Calculated properties

Compound, Case, Method, Remark, Result
α-cristobalite SiO2(101) with 4.9 Q³ silanols/nm², "Si atom (in C5H14OSbSiTe; bonded to 3 C and Te) of the adsorbed product of the step O-Sb(OEt)2* + Te(SiMe3)2 → O-Sb(OEt)(Te(SiMe3))* + SiMe3(OEt) (earlier: Sb(OEt)3 binds at O-H and loses OEt as EtOH), adsorbed at a surface density of 0.61 × 10¹⁴ per cm²", r²SCAN ΔSCF on r²SCAN+rVV10 geometries, "not checked against measurements; the product may have lower forms; less sure, as electrons probably drifted into a level that the hole pulls down", core-level Si 2p3/2 binding-energy shift (relative to Si bonded to 3 C and Te in gaseous Te(SiMe3)2) 0.07 eV; final-state (screening) part of the Si 2p3/2 shift (relative to Si bonded to 3 C and Te in gaseous Te(SiMe3)2) -0.53 eV
bare InP(110), "Si atom (in ClH2Si; bonded to 2 H and Cl, and to P of the surface) of reacted SiH2Cl2 (split into ClH2Si (on P) and Cl (on In)), coverage 0.68 per nm²", r²SCAN ΔSCF on r²SCAN+rVV10 geometries, not checked against measurements; other products may be lower, core-level Si 2p3/2 binding-energy shift (relative to Si bonded to 2 H and 2 Cl in gaseous SiH2Cl2) -2.32 eV; initial-state part of the Si 2p3/2 shift (relative to Si bonded to 2 H and 2 Cl in gaseous SiH2Cl2) -0.06 eV; final-state (screening) part of the Si 2p3/2 shift (relative to Si bonded to 2 H and 2 Cl in gaseous SiH2Cl2) -2.26 eV
Pt(111) (clean surface), "Si atom (in Cl3Si; bonded to 3 Cl, and to Pt of the surface) of reacted SiHCl3 (split into Cl3Si (on Pt) and H (on Pt)), adsorbed at a surface density of 0.94 × 10¹⁴ per cm²", r²SCAN ΔSCF on r²SCAN+rVV10 geometries, not checked against measurements; other products may be lower, "core-level Si 2p3/2 binding-energy shift (relative to Si bonded to H and 3 Cl in gaseous SiHCl3, after adding the adsorbate-free surface's work function) -2.32 eV; initial-state part of the Si 2p3/2 shift (relative to Si bonded to H and 3 Cl in gaseous SiHCl3, after adding the adsorbate-free surface's work function) 0.45 eV; final-state (screening) part of the Si 2p3/2 shift (relative to Si bonded to H and 3 Cl in gaseous SiHCl3, after adding the adsorbate-free surface's work function) -2.77 eV"
"hydroxylated monoclinic HfO2(-111) surface (2.3 terminal OH/nm², 2.3 bridging OH/nm²)", "Si atom (bonded to 3 I, and to O of the surface) of intact adsorbed SiI4, adsorbed at a surface density of 0.76 × 10¹⁴ per cm²", PBEsol ΔSCF on r²SCAN+rVV10 geometries, "not checked against measurements; partly dissociated, with a bond stretched by over 18%; at best metastable, as a reacted form is lower", core-level Si 2p3/2 binding-energy shift (relative to Si bonded to 4 I in gaseous SiI4) -1.07 eV
pristine TiN (100) facet, "Si atom (in C4H13N2Si; bonded to H and 2 N, and to Ti of the surface) of the adsorbed product of the step SiH(NMe2)3 → SiH(NMe2)2* + NMe2*, adsorbed at a surface density of 0.86 × 10¹⁴ per cm²", PBEsol ΔSCF on r²SCAN+rVV10 geometries, not checked against measurements; the program warned about the relaxation's electronic state; the product may have lower forms; the hole is probably overscreened in this small cell, "core-level Si 2p3/2 binding-energy shift (relative to Si bonded to H and 3 N in gaseous SiH(NMe2)3, after adding the adsorbate-free surface's work function) -2.96 eV"
bare Cu(100), "Si atom (in H8NSi3; bonded to 3 H and N, and to Cu of the surface) of reacted trisilylamine (split into H8NSi3 (on Cu) and H (on Cu)), coverage 0.99 per nm²", RPBE ΔSCF on r²SCAN+rVV10 geometries, not checked against measurements; other products may be lower, "core-level Si 2p3/2 binding-energy shift (relative to Si bonded to 3 H and N in gaseous SiH3(NSi2H6), after adding the adsorbate-free surface's work function) -1.67 eV"
Re(0001) (clean surface), "Si atom (in C3H9Si; bonded to 3 C, and to 3 Re of the surface) of the adsorbed product of the step SiMe3(NMe2) → SiMe3* + NMe2*, adsorbed at a surface density of 0.95 × 10¹⁴ per cm²", PBEsol ΔSCF on r²SCAN+rVV10 geometries, not checked against measurements; the product may have lower forms, "core-level Si 2p3/2 binding-energy shift (relative to Si bonded to N and 3 C in gaseous SiMe3(NMe2), after adding the adsorbate-free surface's work function) -0.89 eV"
"hydroxylated monoclinic ZrO2(-111), with 4.5 bridging OH per nm²", "Si atom (bonded to H and 3 Cl, and to 2 O of the surface) of intact adsorbed SiHCl3, coverage 0.75 per nm²", PBEsol ΔSCF on r²SCAN+rVV10 geometries, "not checked against measurements; at best metastable, as a reacted form is lower; a bond of the surface opens", core-level Si 2p3/2 binding-energy shift (relative to Si bonded to H and 3 Cl in gaseous SiHCl3) -2.73 eV
"bare θ-TaN(0001), ending in Ta", "Si atom (in C2H6Si; bonded to 2 C, and to 3 Ta of the surface) of reacted SiMe3Cl (split into C2H6Si (on Ta), CH3 (on Ta) and Cl (on Ta)), coverage 1.12 per nm²", RPBE ΔSCF on r²SCAN+rVV10 geometries, "not checked against measurements; the surface is metastable, as it has a lower form; other products may be lower", "core-level Si 2p3/2 binding-energy shift (relative to Si bonded to 3 C and Cl in gaseous SiMe3Cl, after adding the adsorbate-free surface's work function) -2.47 eV"
bare Mo(110), "Si atom (bonded to 3 O and C) of intact adsorbed (3-aminopropyl)triethoxysilane, coverage 0.65 per nm²", PBEsol ΔSCF on r²SCAN+rVV10 geometries, not checked against measurements, "core-level Si 2p3/2 binding-energy shift (relative to Si bonded to 3 O and C in gaseous APTES, after adding the adsorbate-free surface's work function) 0.47 eV"
bare wurtzite ZnO(10-10), "Si atom (in Cl3Si; bonded to 3 Cl, and to Zn of the surface) of the adsorbed product of the step SiCl3* → SiCl2* + Cl* (earlier: Si2Cl6 dissociates at its bond to SiCl3; SiCl3 = trichlorosilyl), coverage 0.75 per nm²", PBEsol ΔSCF on r²SCAN+rVV10 geometries, not checked against measurements; the product may have lower forms, core-level Si 2p3/2 binding-energy shift (relative to Si bonded to 3 Cl and Si in gaseous Si2Cl6) -2.04 eV
gaseous trimethylsilane (SiHMe3), "Si atom (bonded to H and 3 C), molecule in vacuo", all-electron r²SCAN ΔSCF on r²SCAN+rVV10 geometries, -, core-level Si 2p3/2 binding-energy shift (relative to Si bonded to 4 H in gaseous SiH4) -1.18 eV
"GaAs(100)-(2×2), ending in As dimers with one H each", "Si atom (in C5H16NSi, which has no bond to the surface; bonded to 3 C and N) of reacted SiMe3(NMe2) (turned into C5H16NSi (with H from the slab, with no bond to the surface)), adsorbed at a surface density of 0.78 × 10¹⁴ per cm²", r²SCAN ΔSCF on r²SCAN+rVV10 geometries, not checked against measurements; other products may be lower, core-level Si 2p3/2 binding-energy shift (relative to Si bonded to N and 3 C in gaseous SiMe3(NMe2)) 1.23 eV; initial-state part of the Si 2p3/2 shift (relative to Si bonded to N and 3 C in gaseous SiMe3(NMe2)) 2.47 eV; final-state (screening) part of the Si 2p3/2 shift (relative to Si bonded to N and 3 C in gaseous SiMe3(NMe2)) -1.24 eV
"Ge(100)-(2×1):H,OH with one of each on every dimer and all OH along the same edge of the row", "Si atom (in Cl5Si2; bonded to 3 Cl and Si) of the adsorbed product of the step O-H* + Si2Cl6 → O-Si(SiCl3)Cl2* + HCl (SiCl3 = trichlorosilyl), adsorbed at a surface density of 0.78 × 10¹⁴ per cm²", r²SCAN ΔSCF on r²SCAN+rVV10 geometries, not checked against measurements; the product may have lower forms, core-level Si 2p3/2 binding-energy shift (relative to Si bonded to 3 Cl and Si in gaseous Si2Cl6) -1.30 eV; initial-state part of the Si 2p3/2 shift (relative to Si bonded to 3 Cl and Si in gaseous Si2Cl6) -0.22 eV; final-state (screening) part of the Si 2p3/2 shift (relative to Si bonded to 3 Cl and Si in gaseous Si2Cl6) -1.08 eV
bare hexagonal La2O3(0001) surface, "Si atom (in ClH2Si; bonded to 2 H and Cl, and to O of the surface) of reacted SiH2Cl2 (split into ClH2Si (on La and O) and Cl (on La)), adsorbed at a surface density of 0.83 × 10¹⁴ per cm²", HSE06 ΔSCF on r²SCAN+rVV10 geometries, "not checked against measurements; other products may be lower; a little less sure, as it converged slowly", core-level Si 2p3/2 binding-energy shift (relative to Si bonded to 2 H and 2 Cl in gaseous SiH2Cl2) -2.32 eV
"hydroxylated α-Al2O3(1-102) (4.1 terminal OH/nm², 4.1 bridging OH/nm²)", "Si atom (in Cl3Si; bonded to 3 Cl, and to O of the surface) of reacted SiCl4 (split into Cl3Si (on O) and Cl (on Al)), adsorbed at a surface density of 0.82 × 10¹⁴ per cm²", PBEsol ΔSCF on r²SCAN+rVV10 geometries, not checked against measurements; other products may be lower, core-level Si 2p3/2 binding-energy shift (relative to Si bonded to 4 Cl in gaseous SiCl4) -0.86 eV